{"compound": "Al at the (11-21)[1-100] symmetric tilt grain boundary in hcp Ru", "system": "taking the place of ruthenium atoms, 2.39 solute atoms per square nanometre", "method": "LAK + Landauer transport", "remark": "the same calculation in r2SCAN missed its lab check on pure metals' clean boundaries; may not be converged", "specific resistance added to the clean boundary's [fΩ m²]": 0.14, "specific resistance [fΩ m²]": 0.538, "mean electron reflection probability [%]": 45.8, "Landauer conductance per area [×10¹⁵ S/m²]": 0.8516}
{"compound": "C at the Σ5 (001) twist grain boundary in bcc Mo", "system": "interstitial, 1.01 solute atoms per nm²", "method": "r2SCAN + Landauer transport", "remark": "this method missed its lab check on pure metals' clean boundaries; may not be converged", "specific resistance added to the clean boundary's [fΩ m²]": 0.030, "specific resistance [fΩ m²]": 1.15, "mean electron reflection probability [%]": 58.7, "Landauer conductance per area [×10¹⁵ S/m²]": 0.5113}
{"compound": "O at the asymmetric 35.4° grain boundary (1 -4 1)/(-11 -4 5) (Σ27) in fcc Cu", "system": "most stable arrangement found, 9.83 solute atoms per nm²", "method": "LAK + Landauer transport", "remark": "the same calculation in r2SCAN missed its lab check on pure metals' clean boundaries; the solute changed the boundary's structure; a lower structure may exist", "specific resistance added to the clean boundary's [fΩ m²]": 1.96, "specific resistance [fΩ m²]": 2.14, "mean electron reflection probability [%]": 70.7, "Landauer conductance per area [×10¹⁵ S/m²]": 0.3309}
{"compound": "O at the asymmetric 52.2° grain boundary (3 -4 0)/(2 -11 10) (Σ75) in fcc Ir", "system": "lowest arrangement found, 3.61 solute atoms per nm²", "method": "LAK + Landauer transport", "remark": "the same calculation in r2SCAN missed its lab check on pure metals' clean boundaries; the solute changed the boundary's structure", "specific resistance added to the clean boundary's [fΩ m²]": 0.113, "specific resistance [fΩ m²]": 0.729, "mean electron reflection probability (incident from the (3 -4 0) grain) [%]": 59.5, "mean electron reflection probability (incident from the (2 -11 10) grain) [%]": 58.8, "Landauer conductance per area [×10¹⁵ S/m²]": 0.8122}
{"compound": "substitutional Cl (on Si) at the (011) twin interface in Strukturbericht C54 TiSi2", "system": "solute coverage 3.53 nm⁻², axes a < b < c", "method": "PBEsol + Landauer transport", "remark": "the same calculation in r2SCAN missed its lab check on pure metals' clean boundaries", "specific resistance added to the clean boundary's [fΩ m²]": 1.32, "specific resistance [fΩ m²]": 2.10, "mean electron reflection probability [%]": 56.2, "Landauer conductance per area [×10¹⁵ S/m²]": 0.2675}
{"compound": "RuAl bicrystal (CsCl structure type) with Ru atoms replaced by Al at its Σ9 (221)[1-10] symmetric tilt boundary", "system": "GB solute coverage = 3.75 atoms nm⁻²", "method": "PBEsol + Landauer transport", "remark": "the same calculation in r2SCAN missed its lab check on pure metals' clean boundaries; may not be converged", "specific resistance added to the clean boundary's [fΩ m²]": 0.957, "specific resistance [fΩ m²]": 1.78, "mean electron reflection probability [%]": 71.0, "Landauer conductance per area [×10¹⁵ S/m²]": 0.3998}
{"compound": "interstitial H at the Σ3 (112)[1-10] symmetric tilt grain boundary in CsCl-type NiAl", "system": "GB solute coverage = 2.49 atoms nm⁻²", "method": "PBEsol + Landauer transport", "remark": "the same calculation in r2SCAN missed its lab check on pure metals' clean boundaries", "specific resistance added to the clean boundary's [fΩ m²]": 0.024, "specific resistance [fΩ m²]": 0.304, "mean electron reflection probability [%]": 24.2, "Landauer conductance per area [×10¹⁵ S/m²]": 0.7956}
{"compound": "substitutional Si (Ni site) at the (101) twin boundary of NiSi in the MnP structure", "system": "GB solute coverage = 1.98 atoms nm⁻²", "method": "LAK + Landauer transport", "remark": "the same calculation in r2SCAN missed its lab check on pure metals' clean boundaries; a lower structure may exist; may not be converged", "specific resistance added to the clean boundary's [fΩ m²]": -0.34, "specific resistance [fΩ m²]": 1.42, "mean electron reflection probability [%]": 46.7, "Landauer conductance per area [×10¹⁵ S/m²]": 0.3297}
{"compound": "Zn substituting for Co at the Σ11 (113)[1-10] symmetric tilt grain boundary in fluorite CoSi2", "system": "2.13 solute atoms per nm²", "method": "LAK + Landauer transport", "remark": "the same calculation in r2SCAN missed its lab check on pure metals' clean boundaries; may not be converged", "specific resistance added to the clean boundary's [fΩ m²]": 0.64, "specific resistance [fΩ m²]": 2.70, "mean electron reflection probability [%]": 68.3, "Landauer conductance per area [×10¹⁵ S/m²]": 0.2529}
{"compound": "F at the asymmetric grain boundary (Σ75, 52.2°, (3 -4 0)/(2 -11 10)) in face-centered cubic Rh", "system": "most stable arrangement found, 3.69 solute atoms per nm²", "method": "r2SCAN + Landauer transport", "remark": "this method missed its lab check on pure metals' clean boundaries; the solute changed the boundary's structure", "specific resistance added to the clean boundary's [fΩ m²]": 0.133, "specific resistance [fΩ m²]": 0.547, "mean electron reflection probability (incident from the (3 -4 0) grain) [%]": 56.2, "mean electron reflection probability (incident from the (2 -11 10) grain) [%]": 55.8, "Landauer conductance per area [×10¹⁵ S/m²]": 1.024}
{"compound": "P occupying Mo sites at a symmetric tilt boundary in C11b MoSi2 (boundary plane (112), tilt axis [1-10])", "system": "GB solute coverage = 2.44 atoms nm⁻²", "method": "PBEsol + Landauer transport", "remark": "the same calculation in r2SCAN missed its lab check on pure metals' clean boundaries; may not be converged; sensitive to the cell, as the crystal has few channels", "specific resistance added to the clean boundary's [fΩ m²]": 10.8, "specific resistance [fΩ m²]": 24.5, "mean electron reflection probability [%]": 78.0, "Landauer conductance per area [×10¹⁵ S/m²]": 0.03179}
{"compound": "O_i in bcc W at the asymmetric Σ75 GB (3 -4 0)/(2 -11 10), 52.2°", "system": "rank 83 among 117 sites, lowest MLIP energy first, solute density 0.66 nm⁻²", "method": "PBEsol + Landauer transport", "remark": "the same calculation in r2SCAN missed its lab check on pure metals' clean boundaries", "specific resistance added to the clean boundary's [fΩ m²]": 0.051, "specific resistance [fΩ m²]": 1.53, "mean electron reflection probability (incident from the (3 -4 0) grain) [%]": 57.4, "mean electron reflection probability (incident from the (2 -11 10) grain) [%]": 58.0, "Landauer conductance per area [×10¹⁵ S/m²]": 0.3777}
{"compound": "Ru substituting for Sc at the Σ5 (310)[001] symmetric tilt grain boundary in L12 Al3Sc", "system": "0.95 solute atoms per nm²", "method": "LAK + Landauer transport", "remark": "the same calculation in r2SCAN missed its lab check on pure metals' clean boundaries; may not be converged", "specific resistance added to the clean boundary's [fΩ m²]": 0.3, "specific resistance [fΩ m²]": 2.11, "mean electron reflection probability [%]": 54.9, "Landauer conductance per area [×10¹⁵ S/m²]": 0.2607}
{"compound": "Cu-doped Σ5 (310)[001] symmetric tilt grain boundary in fcc Al", "system": "interstitial dopant, areal concentration 0.99×10¹⁸ m⁻²", "method": "LAK + Landauer transport", "remark": "the same calculation in r2SCAN missed its lab check on pure metals' clean boundaries; may not be converged", "specific resistance added to the clean boundary's [fΩ m²]": -0.003, "specific resistance [fΩ m²]": 0.348, "mean electron reflection probability [%]": 32.9, "Landauer conductance per area [×10¹⁵ S/m²]": 0.9457}
{"compound": "θ-CuAl2 (101)[010] STGB containing Si substituted for Al", "system": "GB solute coverage = 4.34 atoms nm⁻²", "method": "LAK + Landauer transport", "remark": "the same calculation in r2SCAN missed its lab check on pure metals' clean boundaries; a lower structure of the clean boundary exists; may not be converged", "specific resistance added to the clean boundary's [fΩ m²]": 0.135, "specific resistance [fΩ m²]": 0.812, "mean electron reflection probability [%]": 43.7, "Landauer conductance per area [×10¹⁵ S/m²]": 0.5387}